Calculated properties

2H-MoS2 (space group P63/mmc) with Re replacing 4.17% of the Mo atoms (7.7×10²⁰ cm⁻³) (bulk layered compound, periodic impurities in the neutral charge state, lattice vectors from r2SCAN+rVV10 before doping, SOC off) was studied in HSE06 on r2SCAN+rVV10 geometries (remark: not checked against measurements), where its rms electron–defect scattering matrix element of the dopant multiplied by supercell volume Ω, for q = 1.32 Å⁻¹ at 0.00 eV from the conduction band edge equals 100 eV Å³. MgZnO2 (Pmc21) with Ce on 3.12% of the Mg sites (6.6×10²⁰ cm⁻³) (ordered alloy, periodic array of neutral dopants, at the undoped r2SCAN lattice, no spin-orbit coupling) was studied in r²SCAN (remark: not checked against measurements), where its rms electron–defect scattering matrix element of the dopant multiplied by supercell volume Ω, for q = 0.56 Å⁻¹ at 0.78 eV from the conduction band edge equals 65 eV Å³. diamond (Fd-3m) with Ge on 1.56% of the C sites (2.8×10²¹ cm⁻³) (periodic array of neutral dopants, at the undoped r2SCAN lattice, no spin-orbit coupling) was studied in HSE06 on r2SCAN geometries (remark: not checked against measurements), where its rms electron–defect scattering matrix element of the dopant multiplied by supercell volume Ω, for q = 0.88 Å⁻¹ at 0.00 eV from the conduction band edge equals 19 eV Å³. β-Ga2O3 (C2/m) with Se on 4.17% of the Ga sites (1.6×10²¹ cm⁻³) (periodic array of neutral dopants, site beside 4 O, at the undoped r2SCAN lattice, site symmetry m, no spin-orbit coupling) was studied in TASK on r2SCAN geometries (remark: not checked against measurements; another form is close in energy, and other methods may prefer it), where its rms electron–defect scattering matrix element of the dopant multiplied by supercell volume Ω, for q = 0.67 Å⁻¹ at 1.21 eV from the conduction band edge equals 68 eV Å³. Within LAK on r2SCAN geometries, Zr_Ti-doped cubic SrTiO3 (Pm-3m) at 12.5% Ti-site occupancy (2.1×10^21 cm^-3) (periodically doped with neutral impurities, r2SCAN cell parameters from before doping, excluding SOC) (remark: not checked against measurements; forms that distort the whole host were lower) is found to have an rms electron–defect scattering matrix element of the dopant multiplied by supercell volume Ω, for q = 0.80 Å⁻¹ at 0.09 eV from the conduction band edge of 79 eV Å³. Within LAK on r2SCAN geometries, Zn2SnO4 (P4122) with Ge on 6.25% of the Sn sites (7.7×10²⁰ cm⁻³) (periodic array of neutral dopants, at the undoped r2SCAN lattice, no spin-orbit coupling) (remark: not checked against measurements) is found to have an rms electron–defect scattering matrix element of the dopant multiplied by supercell volume Ω, for q = 0.63 Å⁻¹ at 1.11 eV from the conduction band edge of 11 eV Å³. GaAs (F-43m) with B replacing 3.12% of the Ga atoms (6.9×10²⁰ cm⁻³) (periodically doped with neutral impurities, r2SCAN cell parameters from before doping, excluding SOC) was studied in TASK on r2SCAN geometries (remark: not checked against measurements), where its rms electron–defect scattering matrix element of the dopant multiplied by supercell volume Ω, for q = 0.96 Å⁻¹ at 0.42 eV from the conduction band edge equals 100 eV Å³. Within TASK on r2SCAN+rVV10 geometries, 2H-WS2 (space group P63/mmc) with Cl replacing 1% of the S atoms (3.7×10²⁰ cm⁻³) (bulk layered material, dopants in the neutral charge state, periodically repeated, pristine-host r2SCAN+rVV10 cell, Cs (m) point symmetry at the dopant site, without SOC) (remark: not checked against measurements; another form is close in energy, and other methods may prefer it) is found to have an rms electron–defect scattering matrix element of the dopant multiplied by supercell volume Ω, for q = 0.79 Å⁻¹ at 0.02 eV from the conduction band edge of 54 eV Å³. Within r²SCAN, anatase TiO2 (I41/amd) with H on 1.56% of the O sites (9.1×10²⁰ cm⁻³) (periodic array of neutral dopants, at the undoped r2SCAN lattice, no spin-orbit coupling) (remark: not checked against measurements) is found to have an rms electron–defect scattering matrix element of the dopant multiplied by supercell volume Ω, for q = 0.66 Å⁻¹ at 0.12 eV from the conduction band edge of 10 eV Å³. Within HSE06 on r2SCAN geometries, In-doped MgZnO2 (Pmc2₁), 12.5% In_Mg, 2.6×10²¹ cm⁻³ (ordered alloy, periodic dopants in charge state q = 0, undoped lattice parameters from r2SCAN, w/o SOC) (remark: not checked against measurements) is found to have an rms electron–defect scattering matrix element of the dopant multiplied by supercell volume Ω, for q = 0.96 Å⁻¹ at 1.88 eV from the conduction band edge of 160 eV Å³. bulk GaN (P63mc) in which boron occupies 2.78% of the gallium positions (impurity density 1.2×10²¹ cm⁻³) (periodically doped with neutral impurities, r2SCAN cell parameters from before doping, excluding SOC) was studied in TASK on r2SCAN geometries (remark: not checked against measurements), where its rms electron–defect scattering matrix element of the dopant multiplied by supercell volume Ω, for q = 0.61 Å⁻¹ at 1.21 eV from the conduction band edge equals 41 eV Å³. Within LAK on r2SCAN geometries, bulk GaN (P63mc) in which yttrium occupies 2.78% of the gallium positions (impurity density 1.2×10²¹ cm⁻³) (periodically doped with neutral impurities, r2SCAN cell parameters from before doping, excluding SOC) (remark: not checked against measurements) is found to have an rms electron–defect scattering matrix element of the dopant multiplied by supercell volume Ω, for q = 0.61 Å⁻¹ at 1.21 eV from the conduction band edge of 28 eV Å³. Within LAK on r2SCAN geometries, La-doped InGaZnO4 (R3m, 11.1% of In sites substituted, 1.4×10²¹ cm⁻³) (crystalline, Ga and Zn in distinct layers, ordered neutral dopants, lattice constants fixed at pristine r2SCAN values, SOC neglected) (remark: not checked against measurements) is found to have an rms electron–defect scattering matrix element of the dopant multiplied by supercell volume Ω, for q = 0.73 Å⁻¹ at 1.51 eV from the conduction band edge of 18 eV Å³. selenium-doped SnO2 (P42/mnm) with [Se_O] = 5.7×10²⁰ cm⁻³ (1.04% of that sublattice) (periodic neutral doping, host r2SCAN lattice, single mirror plane at the site, without spin-orbit coupling) was studied in LAK on r2SCAN geometries (remark: not checked against measurements; another form is close in energy, and other methods may prefer it), where its rms electron–defect scattering matrix element of the dopant multiplied by supercell volume Ω, for q = 0.57 Å⁻¹ at 1.07 eV from the conduction band edge equals 34 eV Å³. BP (F-43m) with C on 6.25% of the B sites (2.7×10²¹ cm⁻³) (periodic array of neutral dopants, at the undoped r2SCAN lattice, no spin-orbit coupling) was studied in HSE06 on r2SCAN geometries (remark: not checked against measurements), where its rms electron–defect scattering matrix element of the dopant multiplied by supercell volume Ω, for q = 1.39 Å⁻¹ at 0.10 eV from the conduction band edge equals 69 eV Å³. Within r²SCAN, Zn2SnO4 (P4122) with Si on 3.12% of the Zn sites (7.7×10²⁰ cm⁻³) (periodic array of neutral dopants, site beside 4 O, at the undoped r2SCAN lattice, site symmetry 2, no spin-orbit coupling) (remark: not checked against measurements; another form is close in energy, and other methods may prefer it) is found to have an rms electron–defect scattering matrix element of the dopant multiplied by supercell volume Ω, for q = 0.63 Å⁻¹ at 1.11 eV from the conduction band edge of 90 eV Å³. tungsten-doped cubic SrTiO3 (space group Pm-3m), 3.7% Ti-site substitution, 6.2×10²⁰ cm⁻³ (periodically doped with neutral impurities, r2SCAN cell parameters from before doping, excluding SOC) was studied in r²SCAN (remark: not checked against measurements), where its rms electron–defect scattering matrix element of the dopant multiplied by supercell volume Ω, for q = 0.54 Å⁻¹ at 0.04 eV from the conduction band edge equals 100 eV Å³. Sb-substituted Zn2SnO4 (P4122) (6.25% Sn-site substitution, [Sb] = 7.7×10²⁰ cm⁻³) (periodically doped with neutral impurities, r2SCAN cell parameters from before doping, excluding SOC) was studied in r²SCAN (remark: not checked against measurements), where its rms electron–defect scattering matrix element of the dopant multiplied by supercell volume Ω, for q = 0.63 Å⁻¹ at 1.11 eV from the conduction band edge equals 82 eV Å³. Within TASK on r2SCAN geometries, ZnTe (F-43m) with Ga replacing 1.56% of the Zn atoms (2.8×10²⁰ cm⁻³) (periodically arranged neutral impurities, cell dimensions from r2SCAN+rVV10 for the undoped crystal, no spin-orbit interaction) (remark: not checked against measurements) is found to have an rms electron–defect scattering matrix element of the dopant multiplied by supercell volume Ω, for q = 0.90 Å⁻¹ at 0.42 eV from the conduction band edge of 75 eV Å³. Within HSE06 on r2SCAN geometries, InAs (F-43m) with N on 3.12% of the As sites (5.6×10²⁰ cm⁻³) (periodic array of neutral dopants, at the undoped r2SCAN+rVV10 lattice, no spin-orbit coupling) (remark: not checked against measurements) is found to have an rms electron–defect scattering matrix element of the dopant multiplied by supercell volume Ω, for q = 0.90 Å⁻¹ at 1.27 eV from the conduction band edge of 350 eV Å³. Within r²SCAN, Sc-doped In2O3 (Ia-3, 4.8×10²⁰ cm⁻³, 1.56% of In sites substituted) (ordered neutral dopants, site CN = 6 (O neighbors), undoped-host lattice (r2SCAN), site sym. 2, w/o SOC) (remark: not checked against measurements; another form is close in energy, and other methods may prefer it) is found to have an rms electron–defect scattering matrix element of the dopant multiplied by supercell volume Ω, for q = 0.54 Å⁻¹ at 0.99 eV from the conduction band edge of 67 eV Å³. Nb-doped InGaZnO4 (R3m, 4% of Ga sites, 4.9×10²⁰ cm⁻³) (host crystal with unmixed Ga and Zn layers at its undoped r2SCAN lattice constants, regularly spaced neutral dopants on sites with mirror symmetry only, without spin-orbit effects) was studied in TASK on r2SCAN geometries (remark: not checked against measurements), where its rms electron–defect scattering matrix element of the dopant multiplied by supercell volume Ω, for q = 0.50 Å⁻¹ at 0.80 eV from the conduction band edge equals 12 eV Å³. Within TASK on r2SCAN geometries, crystalline GaP (F-43m) containing 6.25 Te_P impurities per hundred P sites (1.5×10²¹ cm⁻³) (periodically doped with neutral impurities, r2SCAN cell parameters from before doping, excluding SOC) (remark: not checked against measurements) is found to have an rms electron–defect scattering matrix element of the dopant multiplied by supercell volume Ω, for q = 1.15 Å⁻¹ at 0.03 eV from the conduction band edge of 120 eV Å³. SiGe (F-43m) with Pb replacing 1.56% of the Si atoms (3.7×10²⁰ cm⁻³) (ordered alloy, periodic dopants in charge state q = 0, undoped lattice parameters from r2SCAN, w/o SOC) was studied in TASK on r2SCAN geometries (remark: not checked against measurements), where its rms electron–defect scattering matrix element of the dopant multiplied by supercell volume Ω, for q = 0.57 Å⁻¹ at 0.04 eV from the conduction band edge equals 57 eV Å³.